DFT results

At the VASP (PBEsol) level, the 4H polytype of SiC containing 10^20.7 Al dopant atoms/cm³ after 2200 °C growth in a 10^−3 bar hydrogen ambient with anion share 1 followed by annealing at 1250 °C (remark: hydrogen from H2 or its compound with the anion, whichever gives it the lower chemical potential; in holes, at the solubility limit) shows a log10 of the doping limit per cubic centimeter of 20.70. According to our DFT code (r2SCAN), a solid solution of 40 mol% GaAs in GaP, Be-doped at a level of 10^19.24 cm⁻³, grown under hydrogen (10^−2 bar, 1000 °C, anion share 0.8) and thermally annealed at 500 °C (remark: in holes, at the solubility limit) has a log10 of the doping limit per cubic centimeter of 20.09. At the DFT code (r2SCAN) level, CdTe:P ([P] = 10^16.8 cm⁻³, growth temperature 480 °C, anion share 0.3) (remark: in holes, at the solubility limit) shows a log10 of the doping limit per cubic centimeter of 18.39. According to VASP (PBEsol with hybrid band edges), WSe2:Ta ([Ta] = 10^18 cm⁻³, growth temperature 600 °C, anion share 0.1) (remark: in holes, at the solubility limit) has a log10 of the doping limit per cubic centimeter of 19.91. According to VASP (PBEsol with hybrid band edges), arsenic-doped ZnTe with a dopant concentration of 10^18.06 cm⁻³, annealed at 500 °C after growth at 1000 °C, an anion share of 0.5 and a hydrogen partial pressure of 10^−1 bar (remark: in holes, at the solubility limit) has a log10 of the doping limit per cubic centimeter of 19.23. At the DFT code (r2SCAN) level, Si, doped with 10^19.8 cm⁻³ Ga, grown at 650 °C (remark: in holes, at the solubility limit) shows a log10 of the doping limit per cubic centimeter of 19.54. According to VASP (PBEsol with hybrid band edges), Ge, doped with 10^20.5 cm⁻³ Ga, grown at 800 °C (remark: in holes, at the solubility limit) has a log10 of the doping limit per cubic centimeter of 20.58. According to our DFT code (r2SCAN), CuInSe2, doped with 10^16 cm⁻³ Be, grown at 950 °C with anion share 0.62 and copper share 1 (remark: in holes, at the solubility limit) has a log10 of the doping limit per cubic centimeter of 20.91. At the DFT code (r2SCAN) level, beryllium-doped GaAs with a dopant concentration of 10^20.7 cm⁻³, annealed at 550 °C after growth at 1000 °C, an anion share of 0.69 and a hydrogen partial pressure of 10^−1 bar (remark: in holes, at the solubility limit) shows a log10 of the doping limit per cubic centimeter of 20.74. According to HSE06 defect energies in mass-action equilibrium, CuAlO2 grown in a hydrogen ambient (10^0 bar, 1070 °C, anion share 0.7, Cu share 1) with Mg at a doping level of 10^20.6 cm⁻³ and given a post-growth anneal at 600 °C (remark: hydrogen from H2 or its compound with the anion, whichever gives it the lower chemical potential; in holes, at the solubility limit) has a log10 of the doping limit per cubic centimeter of 17.87. According to VASP (PBEsol with hybrid band edges), MoS2 grown at 650 °C with anion share 0.62, incorporating 15% WS2 and 10^17.85 phosphorus atoms per cm³ (remark: in holes, at the solubility limit) has a log10 of the doping limit per cubic centimeter of 15.85. According to HSE06 defect energies with mass action, WS2:Ta ([Ta] = 10^20.65 cm⁻³, growth temperature 1100 °C, anion share 0.8) (remark: in holes, at the solubility limit) has a log10 of the doping limit per cubic centimeter of 20.75. At the VASP (PBEsol with hybrid band edges) level, BP:Be ([Be] = 10^20.35 cm⁻³, growth temperature 1100 °C, anion share 0.45) (remark: in holes, at the solubility limit) shows a log10 of the doping limit per cubic centimeter of 18.71. At the DFT code (r2SCAN) level, a solid solution of 25 mol% ZnS in ZnSe, Li-doped at a level of 10^15.3 cm⁻³, grown under hydrogen (10^−1 bar, 1000 °C, anion share 1) and thermally annealed at 500 °C (remark: hydrogen from H2 or its compound with the anion, whichever gives it the lower chemical potential; in holes, at the solubility limit) shows a log10 of the doping limit per cubic centimeter of 20.06. At the DFT code (r2SCAN) level, SnSe, doped with 10^19 cm⁻³ Li, grown at 400 °C with anion share 1 and 10^−2.5 bar of hydrogen, annealed at 275 °C (remark: in holes, at the solubility limit) shows a log10 of the doping limit per cubic centimeter of 19.92. At the VASP (PBEsol) level, ZnTe:Li ([Li] = 10^18.3 cm⁻³, growth temperature 1000 °C, anion share 0.95) (remark: in holes, at the solubility limit) shows a log10 of the doping limit per cubic centimeter of 20.43. According to HSE (33% exact exchange) defect energies in mass action, GaAs grown at 700 °C with anion share 0.59, incorporating 45% GaSb and 10^19.62 beryllium atoms per cm³ (remark: in holes, at the solubility limit) has a log10 of the doping limit per cubic centimeter of 19.89. At the HSE (33% exact exchange) defect energies in mass action level, beryllium-doped GaSb with a dopant concentration of 10^19.75 cm⁻³, annealed at 550 °C after growth at 700 °C, an anion share of 0.9 and a hydrogen partial pressure of 10^−0.5 bar (remark: in holes, at the solubility limit) shows a log10 of the doping limit per cubic centimeter of 20.22. According to VASP (PBEsol), SnS:Na ([Na] = 10^19 cm⁻³, growth temperature 400 °C, anion share 1) (remark: in holes, at the solubility limit) has a log10 of the doping limit per cubic centimeter of 20.31. According to VASP (PBEsol with hybrid band edges), CdTe:As ([As] = 10^17.75 cm⁻³, growth temperature 1000 °C, anion share 0.2) (remark: in holes, at the solubility limit) has a log10 of the doping limit per cubic centimeter of 18.41. At the HSE (33% exact exchange) defect and phase energies with PBEsol corrections in mass action level, GaSb:Zn ([Zn] = 10^17.6 cm⁻³, growth temperature 500 °C, anion share 0.55) (remark: in holes, at the solubility limit) shows a log10 of the doping limit per cubic centimeter of 20.38. At the VASP (PBEsol) level, magnesium-doped GaP with a dopant concentration of 10^18.3 cm⁻³, annealed at 625 °C after growth at 800 °C, an anion share of 0.9 and a hydrogen partial pressure of 10^−1.5 bar (remark: in holes, at the solubility limit) shows a log10 of the doping limit per cubic centimeter of 18.21. According to VASP (PBEsol with hybrid band edges), zinc-doped AlSb with a dopant concentration of 10^18.8 cm⁻³, annealed at 400 °C after growth at 800 °C, an anion share of 0.9 and a hydrogen partial pressure of 10^−1 bar (remark: in holes, at the solubility limit) has a log10 of the doping limit per cubic centimeter of 19.93. According to our DFT code (r2SCAN), MoS2:Nb ([Nb] = 10^19 cm⁻³, growth temperature 1100 °C, anion share 0.6) (remark: in holes, at the solubility limit) has a log10 of the doping limit per cubic centimeter of 20.75. According to our DFT code (r2SCAN), diamond (C), doped with 10^18.82 cm⁻³ B, grown at 1100 °C with 10^−1 bar of hydrogen, annealed at 700 °C (remark: hydrogen from H2 or its compound with the anion, whichever gives it the lower chemical potential; in holes, at the solubility limit) has a log10 of the doping limit per cubic centimeter of 18.24. At the DFT code (r2SCAN) level, WS2 doped with phosphorus (10^19.3 cm⁻³) and oxygen (10^16.6 cm⁻³) and annealed at 600 °C following growth at 1100 °C in 10^−4 bar of hydrogen with anion share 0.55 (remark: hydrogen from H2 or its compound with the anion, whichever gives it the lower chemical potential; in holes, at the solubility limit) shows a log10 of the doping limit per cubic centimeter of 18.65. According to VASP (PBEsol with hybrid band edges), MoSe2, doped with 10^20.7 cm⁻³ Nb, grown at 900 °C with anion share 0.65 (remark: in holes, at the solubility limit) has a log10 of the doping limit per cubic centimeter of 20.56. At the HSE (25% exact exchange in Si, 33% in Ge) defect energies with mass action level, Si, doped with 10^17.15 cm⁻³ In, grown at 1050 °C (remark: in holes, at the solubility limit) shows a log10 of the doping limit per cubic centimeter of 16.74. At the HSE (33% exact exchange) defect and phase energies in mass action level, GaAs, doped with 10^20.6 cm⁻³ Be, grown at 1000 °C with anion share 0.67 (remark: in holes, at the solubility limit) shows a log10 of the doping limit per cubic centimeter of 20.12. At the DFT code (r2SCAN) level, a solid solution of 15 mol% GaP in GaAs, Mg-doped at a level of 10^19.24 cm⁻³, grown under hydrogen (10^−2 bar, 1000 °C, anion share 0.8) and thermally annealed at 500 °C (remark: in holes, at the solubility limit) shows a log10 of the doping limit per cubic centimeter of 19.63. At the VASP (PBEsol with hybrid band edges) level, WS2 with 50% WSe2, doped with 10^19.8 cm⁻³ Nb, grown at 600 °C with anion share 0.7 (remark: in holes, at the solubility limit) shows a log10 of the doping limit per cubic centimeter of 19.66. According to our DFT code (r2SCAN), GaAs:Zn ([Zn] = 10^19.12 cm⁻³, growth temperature 1000 °C, anion share 0.45) (remark: in holes, at the solubility limit) has a log10 of the doping limit per cubic centimeter of 20.73.